Simulation summary

Sc6SiS5 (space group C2/m, No. 12) by r2SCAN+SOC → N(E) within ~0.4 eV of EF 0.425 states/eV per atom
BiMoN3 (space group C2/c, No. 15) by GGA-PBEsol → orientationally averaged effective hole mass (harmonic average) 0.616 m_0, median energy of optical transitions 3.455 eV
In3Te (space group R-3m, No. 166), (11-20) face, 4.1 Å film by PET-MAD-S 1.6 (machine-learned potential) → surface energy σ 0.34 J/m^2
CeU3B3C5 (space group Pmm2) by r²SCAN → calculated bandgap energy 0.00 eV